[RPBE] PNbSe4 (space group Cmmm, #65) (remark: doubtful: it includes the strain energy of another functional's geometry): formation energy per atom = -0.09 eV/atom
[DFT-PBEsol] TiTaMo2 (space group Imm2, #44): formation energy per atom = -0.16 eV/atom
[PW91] Pb3Si2C3 (space group Amm2, #38) (remark: doubtful: it includes the strain energy of another functional's geometry): formation energy per atom = 1.02 eV/atom
[PET-OMAD-S (machine-learned potential)] ordered SrI0.25Br1.75 (space group Cm, #8): formation energy per atom = -2.19 eV/atom
[DFT-PBEsol] NaFeSn2O6 (space group C2/c, #15), spins ferromagnetic: formation energy per atom = -1.52 eV/atom
[DFT (LDA)] Ti5RhAl10 (space group P4mm, #99) (remark: doubtful: it includes the strain energy of another functional's geometry): formation energy per atom = -0.49 eV/atom
[MACE-MPA-0 (machine-learned potential)] RbLaOSe (space group Pmm2): formation energy per atom = -2.08 eV/atom
[DFT-PBEsol] MgCdZnS3 (space group P3m1, #156): formation energy per atom = -0.93 eV/atom
[PBE+D3(BJ)-ATM+SOC] ZrTa (space group P-3m1, #164): formation energy per atom = 0.24 eV/atom
[MACE-MPA-0 (machine-learned potential)] ZnHgSSe (space group R3m, #160): formation energy per atom = -0.45 eV/atom
[DFT (r2SCAN)] NaSnNbBiO6 (space group F-43m, #216): formation energy per atom = -1.74 eV/atom
[SevenNet-l3i5 (machine-learned potential)] AgTlSe2 (space group I-4m2, #119) (remark: doubtful: it relaxed to a cell whose proportions differ from the given one's by over 8%): formation energy per atom = -0.02 eV/atom
[PBE+D4] ordered InSe0.5S0.5 (space group P-6m2, #187): formation energy per atom = -0.53 eV/atom
[DFT-PBEsol] Ti3Pt3Ge2Si (space group C222, #21): formation energy per atom = -0.93 eV/atom
[DFT-PBEsol] PbGe4SiN8 (space group C2/m, #12) (remark: doubtful: it includes the strain energy of another functional's geometry): formation energy per atom = 0.04 eV/atom
[rev-vdW-DF2] WMoSe2S2 (space group P-6m2, #187) (remark: doubtful: it includes the strain energy of another functional's geometry): formation energy per atom = -0.77 eV/atom